Computed values

ordered Cd0.25Mg0.125Hg0.375Zn0.25S [No. 5] | HSE06 hybrid DFT (remark: doubtful: it includes the strain energy of another functional's geometry) | formation energy referenced to the C2 phases of CdHg2ZnS4 and CdMg2ZnS4: -0.156 meV per atom